BaZnAgGe2 (I-4m2); PBEsol; electron-phonon resistivity at 300 K 25.4 uOhm cm
SrCa (R-3m), on the lattice of BaCa; r²SCAN; electron-phonon resistivity at 300 K 11.3 uOhm cm